DFT results

Crystal  Symmetry  Case  Functional  Remark  Result  expt.
full-Heusler Co2CrSi  -  Sn-on-Si substitution, substitution level 1/8  AM05  -  density of states within about 0.4 eV of the Fermi energy 0.787 states/eV per atom; maximum local spin moment 2.151 μB  -
lead tin telluride (PbSnTe2)  #2  neutral Sn-on-Pb antisite defect, 32-atom cell, chemical potentials of the pure elements  MACE-MPA-0 (machine-learned potential)  -  defect formation enthalpy ΔHf 0.25 eV  -
Bi4Te2Se  #166  neutral vacant Se site, 28-atom supercell  PBE+D3(BJ)  -  average outward breathing displacement of the defect's nearest neighbours -0.108 angstrom; largest displacement of a host atom 0.124 angstrom  -
3C-SiC  #216  In-on-Si substitution, substitution level 1/16  GGA-PBEsol  -  energy of substitution 4.15 eV  -
Se3S5  #139  -  GGA-PBEsol  -  density of states within about 0.4 eV of the Fermi energy 0.523 states/eV per atom  -
Mn3Ir  -  (0001) film, about 8 Å thick, with Al for the outermost Mn  vdW-DF-cx  -  work function Φ 4.59 eV  -
hexagonal TaSi2  -  (0001) surface plane, 6.6 Å slab  GGA-PBEsol  -  work function Φ 4.26 eV  TaSi2 (P6222): work function = 4.71 eV (298 K)
ordered Si0.5Ge0.5  #160  neutral vacant Ge site (site 1 of 4), 32-atom supercell  GGA-PBEsol  -  computed electronic gap between occupied and empty levels 0.000 eV  -
ordered Si1.5Ge1.5N4  #6  Ce-on-Si substitution (site 3 of 3), substitution level 1/6  GGA-PBEsol  doubtful  computed largest eigenvalue gap in the neighborhood of the Fermi level 1.478 eV  -
HgZnSeTe  #156  (11-20) surface plane, 8.6 Å slab  HSE06+D3(BJ)  -  computed VBM–CBM gap 1.88 eV  -
intermetallic KBi2  #141  Rb-on-K substitution, +3.6% biaxial strain in the (001) plane, 1/8 doping  PET-OMat-S (machine-learned potential)  -  energy of substitution 0.01 eV  -
TaN  P-62m  (10-10) surface, 11.9 Å film  r²SCAN+SOC  -  density of states within about 0.2 eV of the Fermi energy 0.331 states/eV per atom  -
ordered Ga0.5Al0.5N  #156  (11-20) surface plane, 9.4 Å slab  MACE-MPA-0+D3(BJ) (machine-learned potential)  -  specific surface energy 2.22 J/m²  -
scandium copper aluminum oxide (ScCu2AlO4)  #164  -  r²SCAN  -  cell parameter a 3.029 angstrom; unit-cell parameter c 11.39 angstrom  -
CdHgTe2  P3m1  (11-20) surface, 6.9 Å film  GGA-PBEsol  -  ionisation energy 5.30 eV  -
ruthenium carbide (RuC2)  #59  (100) surface plane, 3.8 Å slab  r²SCAN+rVV10  doubtful: it includes the strain energy of another functional's geometry  specific surface energy 3.55 J/m²  -
ScVSi2S2  #99  -  r²SCAN  -  density of states within about 0.4 eV of the Fermi energy 0.399 states/eV per atom  -
ordered InP0.25As0.75  #38  -  GGA-PBEsol  doubtful  Hill shear modulus 23.50 GPa; Hill-averaged Young's modulus 62.12 GPa; Poisson's ratio (Voigt–Reuss–Hill average) 0.322; empirically predicted hardness HV 3.548 GPa; aggregate compressional wave velocity VP 4.073 km/s; aggregate shear-wave velocity VS 2.088 km/s  -
gold indium tin antimonide (Au2InSnSb2)  #160  (11-20) surface plane, 7.3 Å slab  GGA-PBE  -  nearest-neighbor distance averaged over all atoms 2.847 angstrom; film thickness (nucleus to nucleus) 5.389 angstrom; minimum interatomic distance 2.778 angstrom  -
lead cadmium telluride (PbCdTe2)  #166  (11-20) surface plane, 4.5 Å slab  GGA-PBE  -  nearest-neighbor distance averaged over all atoms 2.860 angstrom; film thickness (nucleus to nucleus) 2.485 angstrom; minimum interatomic distance 2.811 angstrom  -
In3AlGa2S3Se3  Cm  sheet, 1 layer  PBEsol+D3  doubtful  ionisation energy 5.54 eV  -
HfZrCN  #160  -  PW91  -  density of states within about 0.4 eV of the Fermi energy 0.236 states/eV per atom  -
ordered W0.75Mo0.25Se2  #187  As-on-Se substitution (site 1 of 4), substitution level 1/24  PBE0  doubtful  total spin magnetic moment of the cell 0.500 μB; maximum local spin moment 0.164 μB  -
ZrSi7C8  P3m1  -  GGA-PBE  -  atomic volume 11.2 Å^3/atom  -
VSi3C4  #156  N-on-C substitution (site 4 of 4), substitution level 1/16  GGA-PBE  -  energy of substitution -1.16 eV  -
intermetallic CaBi2  #63  (001) surface plane, 9.0 Å slab  r²SCAN  -  work function Φ 3.72 eV  -
Fe2PtNi9  P-3m1  -  r²SCAN  -  net magnetization 1.10 μB per atom  -
magnesium cadmium zinc oxide (MgCdZn2O4)  #156  neutral Zn-on-Cd antisite defect, 32-atom cell, chemical potentials of the pure elements  LDA  -  defect formation enthalpy ΔHf -1.21 eV  -
manganese phosphide (MnP)  #62  (100) surface plane, 10.3 Å slab  GGA-PBEsol  -  density of states within about 0.2 eV of the Fermi energy 0.802 states/eV per atom; near-EF spin polarization -13.76 %; maximum local spin moment 1.993 μB  -
6R-CaSi2  R-3m  neutral Si vacancy (site 2 of 2), 24-atom cell, Ca-rich  r²SCAN  -  defect formation enthalpy ΔHf 1.88 eV  -
hafnium titanium carbide (Hf2TiC3)  #164  -  GGA-PBE  -  cell parameter a 3.225 angstrom; unit-cell parameter c 7.866 angstrom  -
intermetallic CoAg  #166  (10-10) surface plane, 5.5 Å slab  r²SCAN  doubtful: it includes the strain energy of another functional's geometry  specific surface energy 1.25 J/m²  -